When the gas-phase dissociation SiI(OMe)3⁺ → SiI(OMe)2 + OCH3⁺ (rearranged) is calculated with ωB97M-V//ωB97X-D3(BJ) (remark: not checked against measurements), the energy change on dissociation at 0 K is 3.38 eV.
When HfCl4 adsorbed on a full inhibitor layer of butanethiol (bound by BuSH → C4H9S* + ½ H2; 5.7 per nm²), less one molecule per cell, on bare Ru(0001) (1.57 nm² cell, gas at 10 Pa) is calculated with transition-state theory on rev-vdW-DF2//r²SCAN+rVV10 (remark: not checked against measurements; with estimated vibrations), the lg θeq for molecular adsorption at 250 °C, with no reactions considered is -9.9.
When the gas-phase ion-pair formation e⁻ + PtH2 → PtH⁺ + H⁻ + e⁻ is calculated with r²SCAN-D4//ωB97X-D3(BJ) (remark: not checked against measurements), the thermodynamic threshold energy at 0 K is 11.98 eV.
When a free-standing (110) film of 4 cation layers cut from rutile (P42/mnm) TiO2 (in-plane lattice relaxed, with areas as cut, bare) is calculated with r²SCAN+rVV10 (remark: this method missed its lab check), the surface relaxation of the metal-layer spacing d_1,2 compared with the bulk crystal (first layer outermost, mean of both surfaces) is 0.6 % and the surface relaxation of the metal-layer spacing d_2,3 compared with the bulk crystal (first layer outermost, mean of both surfaces) is 4.1 %.
When an O atom (bonded to 3 Ga at 1.82 to 1.99 Å) in a-InGaZnO4 obtained at a quenching rate of 270 K ps⁻¹ (defect-free quenched configuration #6) is calculated with r2SCAN meta-GGA (remark: such values missed their lab check; a learned potential made the glass), the ¹⁷O QCC (C_Q) is 5.75 MHz and the ηQ is 0.62.
When epsilon-Cu3Sn [Pmmn] (r²SCAN meta-GGA geometry, axes labelled b, c, a from longest to shortest) is calculated with HSE06 + Boltzmann transport with a constant mean free path (remark: not checked against measurements), the orbital magnetoresistance with the field perpendicular to the current (three-axis average, field × mean free path = 100 T nm) is 2.4 %, the orbital magnetoresistance with the field perpendicular to the current (three-axis average, field × mean free path = 1000 T nm) is 46 %, the longitudinal Lorentz-force magnetoresistance Δρ/ρ0 (three-axis mean, B × mean free path = 100 T nm) is 1.1 % and the longitudinal Lorentz-force magnetoresistance Δρ/ρ0 (three-axis mean, B × mean free path = 1000 T nm) is 22 %.
We ran binary-encounter-Bethe (BEB) theory on Hartree-Fock orbitals with an ωB97M-V threshold on gaseous Al(MeCp)Me (name: methyl(methylcyclopentadienyl)aluminium) (remark: not checked against measurements) and found that its total electron-impact ionization cross section at the peak is 19.9 Å² and its peak position of the electron-impact ionization cross section is 68 eV.
We ran r²SCAN+rVV10 with PBEsol's Born charges and ε∞ on a (110)-stacked superlattice of MgO and CaO, both in the sodium chloride structure (2 and 2 cation planes in turn, stress-free, space group Pmmn, pseudocubic axes a ≤ b, single domain at 0 K and fixed strain) (remark: not checked against measurements; r2SCAN+rVV10 misses the rise in permittivity seen in real (Be,Mg)O films) and found that its finite-field dielectric constant along the stacking direction between ±1 MV/cm is 11.9, its induced polarization perpendicular to the layers at E = 1 MV/cm is 0.97 μC cm⁻² and its out-of-plane ESD at 1 MV/cm is 0.48 J/cm³.
We ran r²SCAN+rVV10 on cubic zinc-blende AlN with 25% of the cations substituted by Yb (fully relaxed, single Al36Yb12N48 SQS) and found that its volume per cation is 23.64 Å3.
When the noncentrosymmetric orthorhombic Pca2₁ polymorph of HfO2 ((011) film, biaxial strain ε = -3%, lowest-lying unconstrained +P to −P path found, 32 f.u.) is calculated with GGA-PBEsol (remark: not checked against measurements; the path passes a structure below both polar states), the ferroelectric switching barrier is 16.6 meV per formula unit.
We ran r²SCAN+rVV10 on the tetragonal (P42/nmc) phase of HfO2 doped with Fe on 12.5% of cation sites, with 3.12% of the O sites vacant for charge compensation (fully relaxed, single Hf28Fe4O62 SQS) (remark: the tetragonal cell is distorted, and is tetragonal only on average) and found that its average AIM (Bader) charge of Fe is 1.84 e, its average AIM (Bader) charge of Hf is 2.73 e and its average AIM (Bader) charge of O is -1.35 e.
When one He atom in porous low-k organosilicate glass (SiCOH) with two methyl groups per three Si atoms (simulated as Si27C18O45H54) (at the migration bottleneck of one glass model, centred 2.55 Å from the nearest atom before gas insertion, tightest contact 2.63 Å from guest He to host H) is calculated with r²SCAN on r²SCAN+rVV10 geometries (remark: not checked against measurements; the glass is a bond-switching model), the ETS − E_gas for permeation (TS: highest point of the easiest path through the glass, gas: free-gas reference state) is 0.02 eV and the percolation barrier for diffusion through the glass, measured from the deepest site is 0.02 eV.
When an isolated neutral Br–In atom pair (lowest state identified, spin-unrestricted SCF) is calculated with scalar-relativistic r²SCAN, the expectation value of the S² operator with the atoms 1.3 Å apart is 0.00, the expectation value of the S² operator with the atoms 1.4 Å apart is 0.00, the expectation value of the S² operator with the atoms 1.5 Å apart is 0.00, the expectation value of the S² operator with the atoms 1.6 Å apart is 0.00, the expectation value of the S² operator with the atoms 1.8 Å apart is 0.00 and the expectation value of the S² operator with the atoms 2 Å apart is 0.00.
We ran ωB97M-V//ωB97X-D3(BJ) on gaseous MnH(CO)3 (name: tricarbonylhydridomanganese) (remark: spin-contaminated) and found that its C 2p character of the added electron's orbital in the geometry-optimised anion is 47 %, its O 2p character of the added electron's orbital in the geometry-optimised anion is 25 %, its Mn 3d character of the added electron's orbital in the geometry-optimised anion is 23 %, its share of the attached electron's orbital in the relaxed anion not accounted for by the isolated atoms' occupied shells is 5 % and its r_rms of the extra electron's orbital in the relaxed anion is 1.8 Å.
We ran r²SCAN+rVV10 on a C atom (in a molecule with no bond to the surface; bonded to 3 C) of intact adsorbed benzaldehyde on amorphous SiO2 surface at a coverage of 4.1 Si-CH3 groups per nm² (adsorbed at a surface density of 0.69 × 10¹⁴ per cm²) (remark: one small patch, and a learned potential made the glass; at best metastable, as a reacted form is lower) and found that its shortest C–C bond length is 1.39 Å, its longest C–C bond is 1.47 Å and its height h above the top non-H atom of the adsorbate-free slab is -1.4 Å.
When the gas-phase dissociation IrOCl2⁺ → IrCl2 + O⁺ is calculated with ωB97M-V//ωB97X-D3(BJ) (remark: not checked against measurements), the energy change on dissociation at 0 K is 7.97 eV.
We ran r²SCAN+rVV10 on BCl3 on an unsupported h-BN monolayer (molecular adsorbate, areal density 0.74 nm⁻²) and found that its minimum nonbonded Cl(ads)···B(surf) distance is 3.54 Å and its maximum adsorption-induced B–Cl bond length change is 0.002 Å.
We ran PBE0-D3(BJ)//ωB97X-D3(BJ) on the gas-phase dissociative electron attachment e⁻ + AlH2(NHtBu) → AlH2⁻ + NHtBu (remark: not checked against measurements) and found that its thermodynamic threshold energy at 0 K is 3.16 eV.
We ran r²SCAN+rVV10 on single Mg atom on freestanding 1H-MoTe2 monolayer with one Te vacancy in the top Te layer (remark: this method missed its lab check) and found that its binding strength at the deepest site, measured from the isolated atom (positive if bound) is 2.35 eV, its relative energy of the permeation transition state (reference: isolated atom) is 0.75 eV, its E_f at the lowest-energy site (μ_Mg = bulk Mg) is -0.54 eV, its transition-state energy of through-layer migration, bulk magnesium as reference is 2.56 eV, its energy at the global minimum site vs. adatom on the pristine sheet is -2.01 eV and its energy of the penetration transition state referenced to the adatom on the pristine sheet is 1.10 eV.
When the aqueous cleavage of the In-O bond of [In(OH)3-OSi(OH)3]⁻ (a cluster model of a silicate of In) by H2O2 (keeping its O-O bond) (3 further explicit waters, etchant at 1 mol/L, a path on which the metal first binds the new group) is calculated with ωB97M-V/SMD//B3LYP-D4 (remark: this method missed its lab check; the metal has fewer neighbors than in many solids, so may react far more easily than its film; the metal may hold too few waters; ωB97M-V's barriers on metals are below measured ones; forms with a further bridge, which can be much lower, were left out), the gas-phase electronic energy component of the Gibbs free energy of activation at 25 °C is 72.9 kJ mol⁻¹, the ΔΔG‡_solv (continuum model, 25 °C) is -16.2 kJ mol⁻¹, the ΔZPE‡ at 25 °C is -19.4 kJ mol⁻¹, the thermal enthalpy correction to ΔG‡ (excluding ZPE) at 25 °C is -0.9 kJ mol⁻¹ and the −TΔS contribution to ΔG‡ at 25 °C is 2.1 kJ mol⁻¹.
When SrZrO3 crystallized in a perovskite lattice ((110)-oriented film under -2% biaxial strain, Pnma phase) is calculated with GGA-PBEsol (remark: not checked against measurements), the lowest Γ-point optical phonon frequency (20-atom cell, no LO-TO splitting) is 97 cm⁻¹ and the highest optical phonon frequency at q = 0 (20-atom cell, no non-analytical correction) is 793 cm⁻¹.
We ran HSE06 on r²SCAN geometries on the (110) APB in SiC [F-43m] (one fault every 30 Å, translated parallel to the plane from the ideal position, stretched 3% perpendicular to it at constant stress, mechanical work included) (remark: not checked against measurements) and found that its calculated band gap of the perfect crystal is 2.026 eV.
When CH4 adsorbed on Si-terminated PtSi(011) (axes b < a < c) is calculated with detailed balance with unit sticking on r²SCAN+rVV10//rev-vdW-DF2 (remark: the same calculation in rev-vdW-DF2 missed its lab check on binding energies), the log10 of the desorption rate constant in s⁻¹ at 200 °C is 11.4, the log10 of the desorption rate constant in s⁻¹ at 300 °C is 11.5 and the log10 of the desorption rate constant in s⁻¹ at 400 °C is 11.5.
When a slab model of the orthorhombic Pca21 Hf0.5Zr0.5O2 (110) surface (free-standing, 8 cation layers) (Ps along c, interleaved Hf and Zr atomic layers, double-sided HCl adsorption, 3 per side per 37 Å² cell) is calculated with r²SCAN on r²SCAN+rVV10 geometries (remark: not checked against measurements; sensitive to the arrangement of H), the absolute difference in E_vac between the top and bottom surfaces is 0.01 eV.